Calculated properties

compound & symmetry & system & functional & result \\
\hline
BaMg2Sn2 & P4/nmm & r2SCAN structure & DFT (PBEsol) & ballistic conductance per area (across the (001) plane) 0.0493 ×10¹⁵ S/m²; ballistic conductance per area (across the (100) plane) 0.227 ×10¹⁵ S/m²; ballistic conductance per area (across the (110) plane) 0.216 ×10¹⁵ S/m²; ballistic conductance per area (across the (101) plane) 0.223 ×10¹⁵ S/m²; ballistic conductance per area (across the (111) plane) 0.215 ×10¹⁵ S/m² \\
TaRuB & Pmma, #51 & r2SCAN-optimized geometry with lattice parameters b < c < a & LAK & ballistic conductance per area (across the (001) plane) 0.202 ×10¹⁵ S/m²; ballistic conductance per area (across the (100) plane) 0.399 ×10¹⁵ S/m²; ballistic conductance per area (across the (010) plane) 0.870 ×10¹⁵ S/m²; ballistic conductance per area (across the (110) plane) 0.844 ×10¹⁵ S/m²; ballistic conductance per area (across the (101) plane) 0.274 ×10¹⁵ S/m²; ballistic conductance per area (across the (011) plane) 0.781 ×10¹⁵ S/m² \\
C36 NbZn2 & - & after r2SCAN structural relaxation & r2SCAN + SOC & ballistic conductance per area (across the (0001) plane) 0.249 ×10¹⁵ S/m²; ballistic conductance per area (across the (10-10) plane) 0.237 ×10¹⁵ S/m²; ballistic conductance per area (across the (11-20) plane) 0.241 ×10¹⁵ S/m²; ballistic conductance per area (across the (10-11) plane) 0.238 ×10¹⁵ S/m² \\
PdAsS & P213, #198 & after r2SCAN structural relaxation & LAK & ballistic conductance per area (across the (001) plane) 0.290 ×10¹⁵ S/m²; ballistic conductance per area (across the (110) plane) 0.303 ×10¹⁵ S/m²; ballistic conductance per area (across the (111) plane) 0.315 ×10¹⁵ S/m² \\
ScPdSi & Pnma, #62 & r2SCAN-relaxed structure, b < a < c & HSE06 hybrid DFT & ballistic conductance per area (across the (111) plane) 0.493 ×10¹⁵ S/m² \\
Nb4B3C2 & Cmcm, #63 & r2SCAN cell and atomic positions, with b > a > c & DFT (PBEsol) & ballistic conductance per area (across the (111) plane) 0.412 ×10¹⁵ S/m² \\
Ba7Al4Ge9 & Fmm2, #42 & r2SCAN cell and atomic positions, with b > a > c & r2SCAN meta-GGA & ballistic conductance per area (across the (001) plane) 0.180 ×10¹⁵ S/m²; ballistic conductance per area (across the (100) plane) 0.0726 ×10¹⁵ S/m²; ballistic conductance per area (across the (010) plane) 0.0811 ×10¹⁵ S/m²; ballistic conductance per area (across the (110) plane) 0.0776 ×10¹⁵ S/m²; ballistic conductance per area (across the (101) plane) 0.148 ×10¹⁵ S/m²; ballistic conductance per area (across the (011) plane) 0.173 ×10¹⁵ S/m² \\
LuNiGa & Pnma & r2SCAN structure, axes b < a < c & r2SCAN + SOC & ballistic conductance per area (across the (111) plane) 0.551 ×10¹⁵ S/m² \\